Ga2InAlN2As2 [Pm] was studied in r2SCAN+rVV10 (remark: doubtful: it includes the strain energy of another functional's geometry), where its mixing energy relative to InGaNAs and AlGaNAs in the Pmc21 structure equals 28.69 meV atom⁻¹.